{"compound": "Ti5Sn3O", "space_group": "#193", "system": "point defect Sn_Ti^× (8-fold site), 36 atoms per supercell, pure elements as reference", "method": "PBEsol", "ΔEf [eV]": 2.5}
{"compound": "Cu3Au-type Pt3In", "system": "point defect Cd_Pt, 1 in every 24 substituted", "method": "LDA", "N(E) within ~0.4 eV of EF [states/eV per atom]": 0.646}
{"compound": "WP2", "space_group": "C2/m", "system": "Y substituting for W, 1 in 12", "method": "PBEsol", "N(E) within ~0.4 eV of EF [states/eV per atom]": 0.324}
{"compound": "chalcopyrite ZnSnAs2", "space_group": "#122", "system": "point defect Mn_Zn, 1 in every 8 substituted", "method": "PBEsol", "substitution energy E_sub [eV]": 1.0}
{"compound": "Nb5Mn4Ru(110) surface", "space_group": "#123", "system": "thickness t = 6.5 Å", "method": "HISS", "computed Eg [eV]": 0.0}
{"compound": "SrPtSb(11-20) surface", "space_group": "#187", "system": "thickness t = 4.5 Å", "method": "LDA", "vacuum work function [eV]": 4.0}
{"compound": "Sc5MnCu4(110) surface", "space_group": "#123", "system": "thickness t = 9.0 Å", "method": "r2SCAN", "N(E) within ~0.2 eV of EF [states/eV per atom]": 0.904, "near-EF spin polarization [%]": -8.43, "maximum site-projected spin moment [Bohr magnetons]": 3.884}
{"compound": "CuNiCo6Al4", "space_group": "#139", "method": "HSE12s", "remark": "doubtful: the cell isn't fully relaxed", "volume per atom [Å^3/atom]": 13}